crystal & space group & system & method & remark & result \\
\hline
InGaN2 & I-42d & - & r2SCAN+rVV10 & - & mean atomic volume 13 Å³/atom \\
mercury cadmium chromium telluride (Hg3Cd8CrTe12) & P1 & - & r2SCANh & - & maximum atomic magnetic moment μ_max 3.68 μB; net magnetization 0.06 T \\
hafnium cobalt boride (HfCo2B2) & I4/mmm & (116) facet, non-spin-polarized & DFT (r2SCAN) & - & vacuum work function 4.2 eV \\
potassium gallium telluride (KGaTe2) & I-42d & - & DFT (r2SCAN) & - & density ρ 4.15 g/cc; energy relative to competing phases 35 meV per atom; cohesive energy of the solid 2.87 eV atom⁻¹ \\
neodymium magnesium tin oxide (Nd2MgSnO6) & P21/c & - & hybrid DFT (HSE06) & 4f levels left out & calculated smallest direct gap 6.04 eV \\
intermetallic PdGa5 & I4/mcm & - & DFT-PBEsol & - & ΔE_f -0.3 eV atom⁻¹ \\
ordered ZnSe0.25S0.75 & R3m & - & hybrid DFT (HSE06) & - & magnetic moment per atom 0.0 μ_B/atom \\
praseodymium indium telluride (Pr2InTe) & R-3m & (10-14) facet & r2SCAN+rVV10 & - & vacuum work function 3.6 eV \\